Computed values

carborundum (P63mc), P_Si at the Si core of the basal-plane 90° Shockley partial dislocation, 4H polytype, Burgers vector 1/3⟨1-100⟩, line along ⟨11-20⟩, glide plane (0001), core structure: glide set, with the double-period reconstruction, one defect per 12.3 Å of line / dielectric-dependent r2SCAN hybrid on r2SCAN geometries (remark: the same calculation in r2SCAN missed its lab check in Si) / binding energy to the dislocation (positive if they attract, charge +1) 0.76 eV
Cu (Fm-3m), Co on Cu's site at the 1/2⟨110⟩ edge dislocation, Burgers vector 1/2⟨110⟩, line along ⟨112⟩, glide plane (111), one defect per 8.7 Å of line / RPBE on PBEsol geometries (remark: the same calculation in r2SCAN missed its lab check; only the best place tried, as it's hardly bound or is repelled) / binding energy to the dislocation (positive if they attract) -0.04 eV
elemental silicon (Fd-3m), In dopant at an Si lattice site, 1/2⟨110⟩{001} Lomer edge dislocation,, Burgers vector 1/2⟨110⟩, line along ⟨110⟩, glide plane (001), core structure: 5/7 ring, one defect per 15.4 Å of line / HSE06 on r2SCAN geometries (remark: the same calculation in r2SCAN missed its lab check; the crystal between the cell's cores is strongly sheared) / binding energy to the dislocation (positive if they attract, charge -1) 1.54 eV
aluminium (Fm-3m), substitutional W on the Al site at the 1/2⟨110⟩ edge dislocation, dislocation with b = 1/2⟨110⟩ lying along ⟨112⟩ in the (111) slip plane, defect–image distance 9.8 Å along the line / RPBE on PBEsol geometries (remark: the same calculation in r2SCAN missed its lab check; only the best place tried, as it's hardly bound or is repelled) / binding energy to the dislocation (positive if they attract) -0.04 eV
molybdenum (Im-3m), substitutional Re on the Mo site at the 1/2⟨111⟩ edge dislocation, dislocation with b = 1/2⟨111⟩ lying along ⟨112⟩ in the (110) slip plane, defect–image distance 7.7 Å along the line / r2SCAN on PBEsol geometries (remark: this method missed its lab check in other metals) / binding energy to the dislocation (positive if they attract) 0.30 eV
elemental rhodium (Fm-3m), Rh-site Ru impurity at the 60° dislocation (b = 1/2⟨110⟩), dislocation with b = 1/2⟨110⟩ lying along ⟨110⟩ in the (111) slip plane, defect–image distance 8.0 Å along the line / DFT-PBEsol (remark: the same calculation in r2SCAN missed its lab check in other metals; only the best place tried, as it's hardly bound or is repelled) / binding energy to the dislocation (positive if they attract) 0.01 eV
elemental ruthenium (P63/mmc), Zr substituting for Ru at the basal ⟨a⟩ edge dislocation, b = 1/3⟨11-20⟩, line direction ⟨1-100⟩, slip plane (0001), one defect per 9.3 Å of dislocation line / r2SCAN on PBEsol geometries (remark: this method missed its lab check in other metals) / binding energy to the dislocation (positive if they attract) 2.20 eV
W (Im-3m), Zr on W's site at the 1/2⟨111⟩ screw dislocation, Burgers vector 1/2⟨111⟩, line along ⟨111⟩, one defect per 8.2 Å of line / r2SCAN on PBEsol geometries (remark: this method missed its lab check) / binding energy to the dislocation (positive if they attract) 0.18 eV
gallium monoarsenide (F-43m), C_Ga at the As core of the 30° Shockley partial dislocation, Burgers vector 1/6⟨112⟩, line along ⟨110⟩, glide plane (111), core structure: glide set, with its core atoms paired along the line, one defect per 16.0 Å of line / DFT-r2SCAN (remark: this method missed its lab check in Si) / binding energy to the dislocation (positive if they attract, Fermi level 0.1 eV above the valence band) 0.38 eV / binding energy to the dislocation (positive if they attract, Fermi level 0.65 eV above the valence band) 0.82 eV
gallium mononitride (P63mc), N-site S at an a-type TED, Burgers vector 1/3⟨11-20⟩, line along [0001], glide plane (1-100), core structure: 5/7 ring, one defect per 10.4 Å of line / HSE06 on r2SCAN geometries (remark: the same calculation in r2SCAN missed its lab check in Si) / binding energy to the dislocation (positive if they attract, charge +1) 1.70 eV
germanium (Fd-3m), substitutional Co on the Ge site at the 90° Shockley partial dislocation, Burgers vector 1/6⟨112⟩, line along ⟨110⟩, glide plane (111), core structure: glide set, with the double-period reconstruction, one defect per 16.1 Å of line / HSE06 on r2SCAN geometries (remark: the same calculation in r2SCAN missed its lab check in Si; an electronic state is unsure) / binding energy to the dislocation (positive if they attract, Fermi level 0.04 eV above the valence band) 0.86 eV / binding energy to the dislocation (positive if they attract, Fermi level 0.61 eV above the valence band) 0.58 eV
iridium (Fm-3m), Ir-site Zn impurity at the 60° dislocation (b = 1/2⟨110⟩), dislocation with b = 1/2⟨110⟩ lying along ⟨110⟩ in the (111) slip plane, defect–image distance 8.1 Å along the line / r2SCAN on PBEsol geometries (remark: this method missed its lab check in other metals) / binding energy to the dislocation (positive if they attract) 0.53 eV
titanium (P63/mmc), Mn substituting for Ti at an ⟨a⟩-type edge dislocation on the prismatic plane, b = 1/3⟨11-20⟩, line direction [0001], slip plane (1-100), one defect per 9.2 Å of dislocation line / RPBE on PBEsol geometries (remark: the same calculation in r2SCAN missed its lab check in other metals) / binding energy to the dislocation (positive if they attract) 0.71 eV
Co (P63/mmc), Sn on Co's site at the prismatic ⟨a⟩ edge dislocation, Burgers vector 1/3⟨11-20⟩, line along [0001], glide plane (1-100), one defect per 8.2 Å of line / RPBE (remark: the same calculation in r2SCAN missed its lab check in other metals) / binding energy to the dislocation (positive if they attract) 1.14 eV
indium monophosphide (F-43m), boron replacing indium at the phosphorus core of the Lomer edge dislocation, Burgers vector 1/2⟨110⟩, line along ⟨110⟩, glide plane (001), core structure: 5/7 ring, one defect per 16.7 Å of line / dielectric-dependent r2SCAN hybrid on r2SCAN geometries (remark: the same calculation in r2SCAN missed its lab check in Si; the crystal between the cell's cores is strongly sheared) / binding energy to the dislocation (positive if they attract, charge 0) 1.52 eV
Ni (Fm-3m), Ar on Ni's site at the 1/2⟨110⟩ edge dislocation, Burgers vector 1/2⟨110⟩, line along ⟨112⟩, glide plane (111), one defect per 8.7 Å of line / RPBE (remark: the same calculation in r2SCAN missed its lab check) / binding energy to the dislocation (positive if they attract) 1.17 eV